We ran PBEsol on tetragonal ordered CoNiGe0.5Si0.5 (space group P4mm) (at the lattice parameters of Pd2Ni2GeSi) and found that its softest optical mode frequency at q = 0 (negative if unstable) is 61.60 cm⁻¹.
When tetragonal In2CuAgSe4 (space group I-4) (sheared by +1.5% between the [001] and [100] axes) is calculated with PET-OMAD-S (machine-learned potential), the softest optical mode frequency at q = 0 (negative if unstable) is 34.33 cm⁻¹.
When hexagonal Al3CoSc3Ge2 (space group P-62m) (biaxially strained by +1% in the (10-10) plane) is calculated with PBEsol, the softest optical mode frequency at q = 0 (negative if unstable) is 165.4 cm⁻¹.
When trigonal Zn2LaBaSi2 (space group P-3m1) is calculated with PBEsol, the softest optical mode frequency at q = 0 (negative if unstable) is 72.62 cm⁻¹.